Calculated properties

## gaseous MgCp(tBu), name: (tert-butyl)(cyclopentadienyl)magnesium
binary-encounter-Bethe (BEB) theory on G0W0 levels//ωB97X-D3(BJ) results
remark: not checked against measurements
Maxwellian electron-impact ionization rate coefficient at T$_{e}$ = 2 eV: 1.2e-15 m³/s
Maxwellian electron-impact ionization rate coefficient at T$_{e}$ = 3 eV: 7.9e-15 m³/s
Maxwellian electron-impact ionization rate coefficient at T$_{e}$ = 5 eV: 4.4e-14 m³/s
Maxwellian electron-impact ionization rate coefficient at T$_{e}$ = 10 eV: 2.1e-13 m³/s

## the aqueous cleavage of the Si-N bond of Si(CH3)3-NHSiH3 (a cluster model of SiCN) by water (helped by NH3), 3 further explicit waters, etchant at 1 mol/L, associative path
PBE0-D3(BJ)/SMD//B3LYP-D4 results
remark: this method missed its lab check; ωB97M-V's Si-N barriers are far below those from measured etch rates
activation free energy at 25 °C (largest rise from the reactants or any earlier minimum): 114.7 kJ/mol
log10(k$_{Eyring}$/s⁻¹) per bond at 25 °C with 1 mol/L etchant: -7.3